hydroxylated monoclinic HfO2(-111), with 2.3 terminal OH and 2.3 bridging OH per nm², reaction O-H* + Ta(NtBu)(NEt2)3 → O-Ta(NtBu)(NEt2)2* + HNEt2 (first ligand exchange), 1.31 nm² cell by r2SCAN+rVV10 => d(H–N) at the TS (bond formed) 1.39 angstrom, d(Ta–O) at the TS (bond formed) 2.35 angstrom, d(O–H) at the TS (bond cleaved) 1.13 angstrom, d(Ta–N) at the TS (bond cleaved) 2.15 angstrom, lower bound on ν‡ (imaginary mode, absolute value) 199 cm⁻¹